{"formula": "NaLaSiSe4", "sg": "Ama2, #40", "xc": "HSE06 hybrid DFT", "calculated band gap [eV]": 2.8}
{"formula": "TlBiCl6", "sg": "C2", "xc": "HSE06 hybrid DFT", "calculated band gap [eV]": 2.9}